Calculated properties

[PBE+D3(BJ)] 4H-SiC, B at the C position (site 1 of 2), 1 of 16 replaced (remark: doubtful: it includes the strain energy of another functional's geometry): substitution energy = 2.2 eV
[PET-OMat-S (machine-learned potential)] ordered WS1.5Se0.5 (No. 156), I at the S position (site 3 of 3), 1 of 12 replaced (remark: doubtful: it includes the strain energy of another functional's geometry): substitution energy = 1.9 eV
[GGA-PBE] IrCuAl4 (No. 97), Ru at the Ir position, 1 of 4 replaced (remark: doubtful: it includes the strain energy of another functional's geometry): substitution energy = 0.7 eV
[PET-OMat-S (machine-learned potential)] CdSn5O6 (No. 25), Bi at the Sn position (site 2 of 3), 1 of 10 replaced: substitution energy = 0.8 eV
[PET-MAD-S 1.6 (machine-learned potential)] SrSi2 (No. 212), Ge at the Si position, 1 of 16 replaced: substitution energy = -0.1 eV
[GGA-PBEsol] TiNbCuAl5 (No. 123), Hf at the Nb position, 1 of 4 replaced: substitution energy = 0.1 eV
[MACE-MPA-0 (machine-learned potential)] Na3SbSeS3 (No. 160), Ti at the Sb position, 1 of 4 replaced (remark: doubtful: it relaxed to a cell whose proportions differ from the given one's by over 8%): substitution energy = -2.5 eV
[PET-MAD-S 1.6 (machine-learned potential)] ordered InP0.5As0.5 (No. 1), Ge at the P position (site 3 of 3), 1 of 6 replaced: substitution energy = 1.4 eV
[r²SCAN] ordered GeTe0.5Se0.5 (No. 160), Bi at the Te position (site 2 of 2), 1 of 8 replaced (remark: doubtful: it includes the strain energy of another functional's geometry): substitution energy = 1.0 eV
[GGA-PBE] GaP, Sn at the P position, 1 of 16 replaced (remark: doubtful: it includes the strain energy of another functional's geometry): substitution energy = 2.1 eV
[GGA-PBEsol] GeSiCSn (No. 160), Sb at the Sn position, 1 of 7 replaced: substitution energy = 1.3 eV
[LDA] CaZrO3 (P3m1), Sc substituting for Zr, under +2% of biaxial strain in the (0001) plane (on the ordered crystal's own axes), 1 in 6: substitution energy = 2.5 eV
[GGA-PBEsol] gamma-InSe (R3m), Sn substituting for In (site 1 of 2), 1 in 14 (remark: doubtful: it includes the strain energy of another functional's geometry): substitution energy = 1.1 eV
[r²SCAN] Hf3NbC4 (No. 166), S at the C position (next to 6 Hf), 1 of 16 replaced: substitution energy = -0.3 eV
[LDA] ordered AlP0.25As0.75 (No. 160), Si at the Al position (site 1 of 4), in-plane biaxial strain of +3%, (0001) orientation (pseudocubic {111}), 1-in-16 substitution (remark: doubtful: it includes the strain energy of another functional's geometry): substitution energy = 1.7 eV
[MACE-MPA-0 (machine-learned potential)] SnSSe (P-3m1), Bi substituting for Se, 1 in 8 (remark: doubtful: it includes the strain energy of another functional's geometry): substitution energy = 1.5 eV